Calculated properties

| Compound | Symmetry | System | Functional | Work function [eV] |
|---|---|---|---|---|
| tetragonal LaPtAlSi₂ (lanthanum platinum aluminum silicide) | I4mm | (100) slab, film 8.7 angstroms in thickness | HISS | 4.15 |
| orthorhombic Ti₃MoIr₂ intermetallic | Cmmm | (100) slab, film 10.9 angstroms in thickness | DFT (r2SCAN) | 4.70 |